According to GGA-PBEsol, Ti substituting for Al at the coincidence interface of NiAl(110) with Ru(0001) (one solute atom per 0.93 nm², matched at 8:15 surface cells, rotated by 30°, Ru strained by -0.2% and -2.2%) (remark: not checked against measurements; an idealized interface, with no sites tried inside the Ru) has a minimum segregation energy over all sites, relative to a substitutional site in bulk NiAl (negative if bound) of -0.33 eV.